First-principles data

[r2SCAN] Li2MgPd2In2 (space group R-3m): theoretical VBM–CBM gap = 0.00 eV
[HSE06] zinc indium tin selenide (ZnInSnSe4) (space group Imma, orthorhombic): theoretical VBM–CBM gap = 0.00 eV